DFT results

Task: estimate the N12 result for a neutral Ir-on-Ta antisite in TaIrRh [P63/mmc] (36-atom cell, from the pure elements) (remark: doubtful: it includes the strain energy of another functional's geometry).
Answer: energy of formation 2.66 eV